| Compound | Symmetry | Case | Functional | Calculated Eg [eV] |
|---|---|---|---|---|
| CuAlTeS | I-42d | random alloy | HSE | 2.11 |
| CdTe0.743Se0.257 | F-43m | random alloy | HSE | 1.46 |